Computed values

Formula	Case	Functional	Remark	Binding energy to the surface (negative if bound) [eV]
CO adsorbed on hydroxylated monoclinic HfO2(-111), with 2.3 terminal OH, 2.3 bridging OH and 2.3 H2O per nm²	coverage 0.76 per nm², intact	rev-vdW-DF2//r²SCAN+rVV10	not checked against measurements	-0.42
HCl adsorbed on amorphous SiO$_2$ with 2.1 OSiMe3 and 2.1 OH per nm²	adsorbed as the whole molecule, 0.69 per square nanometre	ωB97M-V//r²SCAN+rVV10	not checked against measurements; one small patch, and a learned potential made the glass; the surface is metastable, as it has a lower form	-0.38
AsH2(tBu) adsorbed on hydroxylated α-Al2O3(0001), with 15.3 bridging OH per nm²	coverage 0.73 per nm², intact	r²SCAN+rVV10	not checked against measurements	-0.51
acetic acid adsorbed on Si(111), with one H on each top Si atom	adsorbed as the whole molecule, 0.87 per square nanometre	ωB97M-V//r²SCAN+rVV10	not checked against measurements; at best metastable, as a reacted form is lower in r2SCAN+rVV10	-0.25